Simulation summary

Calculations on B substituting for Ga in InGaAs2 (R-3m) (1 in 7) with DFT (PBEsol) yield a density of states N(E) averaged over approximately EF ± 0.4 eV of 0.361 states/eV per atom.
Calculations on the Re_Cu defect in Cu3Au-type PtCu3 (1 of 24 replaced) with HSE06 hybrid DFT yield a density of states N(E) averaged over approximately EF ± 0.4 eV of 0.245 states/eV per atom.
Calculations on the (100) face of Ca1 Fe1 Mn1 Si2 (I-4m2) (7.7 Å thick film) with optB86b-vdW (remark: doubtful) yield a degree of spin polarisation around EF of -13.58 %.
With DFT (PBEsol), we obtain for Cd4 Mg1 S3 Te2 (Cm) a volume of 27.9 A^3/atom.
Calculations on In4 N1 P3 (P3m1) with HSE06 hybrid DFT yield a calculated band gap of 0.00 eV.
Calculations on the W_Mo defect (next to 9 Ge) in Ge7 Mo3 Si1 Ta1 (Pm) (1 of 6 replaced) with r2SCAN+SOC yield a density of states N(E) averaged over approximately EF ± 0.4 eV of 0.217 states/eV per atom.
With mTASK, we obtain for a (0001) film of NbRu3 (about 9 Å thick) a density of states N(E) averaged over approximately EF ± 0.2 eV of 0.823 states/eV per atom.
Calculations on the Mg_Bi defect (next to 1 Sb and 5 Se) in Bi3 Sb1 Se3 (P2_1/m) (1 of 12 replaced) with vdW-DF2 (remark: doubtful: it includes the strain energy of another functional's geometry) yield an energy of substitution of -1.19 eV.
Calculations on Al1 In3 La4 O4 (I4mm) with r2SCAN meta-GGA yield a volume of 23.5 A^3/atom.
Calculations on the Ag_Ni defect (site 3 of 3) in B2 Ni7 Sc3 (C2/m) (1 of 21 replaced) with HSE06 hybrid DFT yield a density of states N(E) averaged over approximately EF ± 0.4 eV of 0.416 states/eV per atom.
Calculations on the Vac_Ir[0] defect in Cu2 Ir1 Mg3 (P-3m1) (supercell size: 48 atoms) with rev-vdW-DF2 yield a density of states N(E) averaged over approximately EF ± 0.4 eV of 0.329 states/eV per atom.
Calculations on a 2D sheet of Mo1 S7 Se1 W3 (Pm) (N = 2 layers) with DFT-LDA (remark: doubtful) yield an EA of 4.16 eV.
With DFT (PBEsol), we obtain for the (110) face of Cr1 N2 Ni1 (I-42d) (6.1 Å thick film) a magnetic moment of 0.03 Bohr magnetons per atom.
Calculations on Li2 Nb1 O16 Ta5 (Pc) with r2SCAN meta-GGA yield a highest Γ-point phonon frequency of the simulation cell of 923.0 cm^-1 and a mixing energy relative to LiNb3O8 and LiTa3O8 in the P21/c structure of -1.027 meV/atom.
Calculations on the (010) surface of TaNbMo2 (Cmm2) (11.4 Å film) with HSE06 hybrid DFT yield a calculated band gap of 0.00 eV.
With DFT-LDA, we obtain for the Ir_Pt defect in L12 Pt3In (Pm-3m) (1 of 24 replaced) (remark: doubtful: it includes the strain energy of another functional's geometry) an energy of substitution of 0.85 eV.